Calculated properties

Calculations on the gas-phase reaction TiCp(OMe)3 + NH3 → Ti(NH2)(OMe)3 + CpH with PBE0-D3(BJ) (remark: not checked against measurements) yield a 298 K reaction enthalpy of 65.8 kJ/mol and a ΔS$_{rxn}$ at 298 K and 1 bar of 48 J/(mol K).
Calculations on the reaction Hf(NEtMe)4 → C12H31HfN4* + H* (by C-H scission; Hf(NEtMe)4 = tetrakis(ethylmethylamido)hafnium) on clean copper (111) surface (1.48 nm² surface unit cell, gas-phase pressure of 10 Pa) with transition-state theory on r2SCAN+rVV10 (remark: this method missed its lab check on sticking probabilities; with estimated vibrations) yield an Arrhenius activation energy referenced to the adsorbed state at 250 °C of 0.46 eV, a log10 of the attempt frequency for reaction from the adsorbed state in s⁻¹ at 250 °C of 13.6, a log10 of the rate constant from the adsorbed state in s⁻¹ at 250 °C of 9.2, a log10(k_−1/s⁻¹) for the reverse step at 250 °C of 10.0 and a log10 of the reaction probability at 250 °C of 0.0.
Calculations on ZrIr (space group Cmcm) ((101) top surface, current along [10-1], single crystal with fully diffuse surfaces) with r2SCAN + a Boltzmann size-effect model (remark: not checked against measurements; its bulk resistivity comes from a calculation that missed its lab check) yield a thin-film resistivity at 295 K and 5 nm thickness of 31.9 μΩ·cm, a thin-film resistivity at 295 K and 10 nm thickness of 22.6 μΩ·cm and a thin-film resistivity at 295 K and 20 nm thickness of 17.3 μΩ·cm.
With PBEsol on rescaled r2SCAN geometries, we obtain for an unsupported nanowire of diameter 1.21 nm with its axis along [2$\bar{1}$$\bar{1}$0], made of molybdenum phosphide (space group P$\bar{6}$m2, hexagonal) (wire stoichiometry Mo$_{13}$P$_{13}$, 26 atoms in the 1D unit cell) (remark: not checked against measurements) an E − E$_{bulk}$ per atom at 0 K of 0.770 eV per atom and an excess energy normalized by the nominal surface area at 0 K of 2.63 J m⁻².
Calculations on the reaction Hf-O + NH3 → Hf-NH2 + H-O of one molecule with one Hf-O bond in HfSiO$_4$ (amorphous) (attack on the Hf of an HfO6 unit at one 1.93 Å bond chosen for a low saddle point, leaving O shared by 2 Hf with a bridging angle of 144°) with transition-state theory on r2SCAN+rVV10 (remark: not checked against measurements; a learned potential made the glass; other bonds change too; the search is unsure in glasses with a metal; the attacked bond doesn't fully break; no tunnelling or back reaction) yield a log10 of the number of reactions per bond per second at 400 °C when equilibrated with the gas at 1 bar of 6.7 and a log10 of the number of reactions per bond per second at 900 °C when equilibrated with the gas at 1 bar of 5.9.
Calculations on the gas-phase dissociation InMe3(NMe3) → InMe2(NMe3) + CH3 with B2GP-PLYP-D3(BJ)//ωB97X-D3(BJ) (remark: not checked against measurements) yield an energy required to break the bond at T = 0 K of 2.80 eV.
With HSE06 (relaxed in HSE06), we obtain for N on O's site in amorphous In-Ga oxide (In:Ga = 1:2) (at an O site originally bonded to Ga at 1.82 Å, In at 2.10 Å, In at 2.21 Å, Fermi level at the conduction band minimum, against ½N2 and ½O2) (remark: a learned potential made the glass; not checked against measurements, and a related check on crystals missed; one site in one model) a formation energy in charge state +1 of 6.12 eV, a formation energy in charge state 0 of 4.55 eV and a formation energy in charge state -1 of 3.64 eV.
Calculations on vacancy-mediated gold diffusion in hafnium mononitride (space group Fm$\bar{3}$m, cubic) (on the Hf sublattice, in a pair with one Hf vacancy) with optB86b-vdW on r2SCAN geometries (remark: not checked against measurements) yield a solute–vacancy binding energy (positive = attractive) of 0.90 eV.
With RPBE, we obtain for HCHO adsorbed on Ir(111), with a quarter layer of O in fcc hollows (2×2) (coverage 0.98 per nm², intact) (remark: not checked against measurements; at best metastable, as a reacted form is lower in r2SCAN+rVV10) an adsorption energy (negative if bound) of 0.01 eV.
With r2SCAN with HSE06 band edges, we obtain for nitrogen in an interstitial position in yttrium aluminum garnet (Y$_3$Al$_5$O$_{12}$) (growth conditions chosen to minimise the dopant's formation energy, N chemical potential -1.03 eV referenced to the element) (remark: a lower state may be missing; an unsure finite-size correction; not checked against measurements) a charge-state +3 formation energy (E$_F$ at the VB maximum) of 0.79 eV.
With r2SCAN+rVV10, we obtain for an unsupported w-GaN(10$\bar{1}$0) film (P6_3mc, 6 cation layers) (double-sided adsorption, 5 H$_2$O per side per (2×1) cell of 33 Å²) (remark: not checked against measurements) a mean Bader charge q$_B$ of μ_3-O at the surface of -1.30 e, a ⟨d$_M$–OH⟩ for 1-coordinate surface OH of 1.81 angstrom, a mean QTAIM charge of surface OH with 1 nearest-neighbour cation of -0.65 e and a mean Bader charge of surface H$_2$O species with no bonded cation neighbors of -0.02 e.
Calculations on an In atom (neighbours O at 2.00, 2.10, 2.20, 2.22 and 2.30 Å; nearest metal In at 3.18 Å; 2.34 Å from the defect) at an O vacancy (charge +1; the missing O was bonded to 3 In and 1 Ga; nearest metals Ga at 1.9 Å, In at 2.3 Å, In at 2.5 Å, In at 2.8 Å and In at 3.5 Å) in amorphous multicomponent oxide with In, Ga and Zn cations in a mole ratio of 10:1:1 with r²SCAN (remark: a learned potential made the glass; this form is never the stable one in HSE06) yield a N$_s$↑ − N$_s$↓ in the atom's PAW sphere of 0.006 electrons, an on-site p spin magnetisation within the PAW radius of 0.014 electrons and a d-projected spin population within the atomic PAW sphere of 0.008 electrons.